{"formula": "Y2Pt8P", "sg": "Cm", "xc": "GGA-PBEsol", "DOS near E_F (about ±0.4 eV) [states/eV per atom]": 0.447}
{"formula": "PtNi3La2Ge4", "sg": "C222, no. 21", "case": "As-on-Ge substitution (As_Ge) (site 1 of 3), 1 out of 12", "xc": "r²SCAN", "DOS near E_F (about ±0.4 eV) [states/eV per atom]": 0.581}